DFT results

Within DFT-PBEsol, the Sb solute atom at the (111) surface of copper (Cu) (space group Fm-3m) (unreconstructed vicinal (332) surface, close-packed B-type steps (triangular microfacet), terrace width 11.7 Å, Sb adatom in an fcc hollow site on the terrace, one per 7.6 Å of step length) is found to have a height relative to the unrelaxed terrace of 1.93 Å and a closest Sb-Cu contact of 2.50 Å.